First-principles data

* amorphous SiO2 between Ru(0001) electrodes with 1.1 more O per nm², Si atom (bonded to 3 O at 1.61 to 1.67 Å and 1 Si at 2.51 Å; 1.2 Å from the defect's centre; 3.5 Å into the amorphous SiO2 from the electrode's outer plane) at an O vacancy (3.8 Å into the amorphous SiO2 from the electrode's outer plane) in a stack: PBEsol ΔSCF on r2SCAN geometries (remark: atoms' shifts narrowly missed their lab check; one small model of the interface; the oxide's binding energies are probably too high) Fermi-level-referenced Si 2p binding energy (calibrated with one measured line) 101.89 eV